Simulation summary

| crystal | symmetry | method | electronic density of states near the Fermi level (within about 0.4 eV) [states/eV per atom] |
|---|---|---|---|
| GaIn₅N₃Sb₃ | #25 | PBEsol | 0.253 |